Computed values

crystal	space group	system	theory	result	expt.
InSnBSe5	P1	-	r²SCAN+rVV10	formation energy -0.40 eV per atom	-
SbO2	R3m, #160	-	r2SCAN meta-GGA	formation energy -1.35 eV per atom	Sb2O4 (phase not stated): formation enthalpy = -213 kcal/mol (298 K)
ZnCuP	F-43m, #216	NM calculation	r²SCAN+rVV10	density 6.02 g/cm³; cohesive energy 3.25 eV/atom	-
BiIr5	P4/nmm, #129	-	r2SCAN meta-GGA	density 19.50 g/cm³; energy above competing phases 327 meV/atom; cohesive energy 6.00 eV/atom; states at Fermi level 0.93 per eV per atom	-